First-principles data

We ran r²SCAN on AgPtAuO2 (P2/m) (remark: the magnetic order is undecided) and found that its size of the spin polarisation at Fermi level is 26 %. We ran r²SCAN+U on sarcopside-type trinickel bis(orthophosphate) (P2_1/c) and found that its bulk modulus is 113 GPa. When LiMn3AlO8 (R-3m) is calculated with HSE06, the calculated least direct gap is 3.86 eV, the density is 4.21 g/cm³ and the energy above competing phases is 54 meV/atom. We ran r²SCAN+rVV10 on Ni2GaAlS5 (P3m1) and found that its magnetic moment is 0.0 μB per atom. When Ge2Sb4Se3 (P-3m1) is calculated with r²SCAN+D4, the shear modulus is 18 GPa and the Young's modulus is 46 GPa. We ran r²SCAN on Ge3MoN3 (P4/nmm) and found that its volume is 16 Å³ per atom. When Ag2CuO(SeO3) (P-1) is calculated with r²SCAN+rVV10, the volume is 13 Å³ per atom. When ZnAlCrO4 (Imma) is calculated with r²SCAN+U, the largest atomic moment is 2.43 μB, the magnetisation is 0.00 T and the lead of parallel spins over the best other order is -14 meV per magnetic atom. When MgSiO2(CO3) (C2) is calculated with r²SCAN+rVV10, the volume is 11 Å³ per atom. When B6S (R-3m) is calculated with r²SCAN+rVV10, the magnetic moment is 0.0 μB per atom. When Ag2InSbO6 (Pc) is calculated with r²SCAN+rVV10, the density is 7.13 g/cm³, the energy above competing phases is 42 meV/atom and the cohesive energy is 4.00 eV/atom. We ran r²SCAN on CuSiS (P-3m1) (spin-unpolarized) and found that its density is 3.84 g/cm³, its cohesive energy is 4.08 eV/atom and its states at Fermi level is 0.056 per eV per atom. We ran r²SCAN on Ta4Si (Cmcm) and found that its density is 14.43 g/cm³, its energy above competing phases is 115 meV/atom, its cohesive energy is 7.57 eV/atom and its states at Fermi level is 0.75 per eV per atom. We ran r²SCAN on TiTa5Mn6C2 (I4_1md) and found that its density is 11.18 g/cm³, its energy above competing phases is 33 meV/atom, its cohesive energy is 5.98 eV/atom and its states at Fermi level is 0.41 per eV per atom. We ran r²SCAN on Cu3SiO5 (Pc) and found that its calculated band gap is 0.6 eV. When Ni2Sc2Te5 (C2/m) is calculated with r²SCAN+rVV10, the largest atomic moment is 0.59 μB, the magnetisation is 0.00 T, the size of the spin polarisation at Fermi level is 0.00 % and the lead of parallel spins over the best other order is -23 meV per magnetic atom. When HT-clinoenstatite magnesium metasilicate is calculated with r²SCAN, the density is 3.10 g/cm³, the energy above competing phases is 7 meV/atom and the cohesive energy is 6.04 eV/atom. When MgSiO3 (enstatite, Pbca) is measured, the density is 3.194 g/cm³ (X-ray density). When BaFe6O10 (F23) is calculated with r²SCAN+U, the formation energy is -1.8 eV per atom. When Ag2CoGe2Te5 (P2_1) is calculated with r²SCAN+rVV10, the magnetic moment is 0.1 μB per atom. When Bi2Fe2O5 (Cmce) is calculated with r²SCAN+U+rVV10, the volume is 14 Å³ per atom. We ran r²SCAN on half-Heusler zirconium nickel stannide and found that its shear modulus is 81 GPa and its Young's modulus is 202 GPa. As measured, it has a shear modulus of 85 GPa (half-Heusler, isotropic polycrystal, printed as c44, RUS) and a Young's modulus of 241.1 GPa (half-Heusler, polycrystal, nanoindentation). We ran r²SCAN+D4 on the (011) ZrAsSe surface (Immm) and found that its work function is 5.1 eV. When CrVBO5 (C2/c) is calculated with r²SCAN, the lead of the best altermagnetic order over the best other is -5.5 meV per magnetic atom. When Ag4PtSe3 (C2/c) is calculated with r²SCAN+rVV10, the formation energy is -0.1 eV per atom. When BaTiP2 (Cmcm) is calculated with r²SCAN, the density is 4.19 g/cm³, the energy above competing phases is 87 meV/atom, the cohesive energy is 4.57 eV/atom and the states at Fermi level is 0.01 per eV per atom. We ran r²SCAN+rVV10 on Cr2Se2S (Pna2_1) and found that its largest atomic moment is 2.89 μB, its magnetisation is 0.76 T and its lead of parallel spins over the best other order is 21 meV per magnetic atom. We ran r²SCAN+rVV10 on Cu3InAlBi3 (P-1) (spin-unpolarized) and found that its formation energy is -0.1 eV per atom. We ran r²SCAN on Li5BiO (P21/c) and found that its volume is 17 Å³ per atom. When Cr2O3(PO4) (P1) is calculated with r²SCAN+U, the formation energy is -2.1 eV per atom. We ran r²SCAN on the (112) LiLaY2TiO7 surface (P2_1) and found that its surface energy is 0.9 J/m². We ran r²SCAN+rVV10 on DyAl2PBr6 (P2/c) and found that its volume is 31 Å³ per atom. When Nb2SiO (P4/mmm) is calculated with r²SCAN, the magnetic moment is 0.0 μB per atom.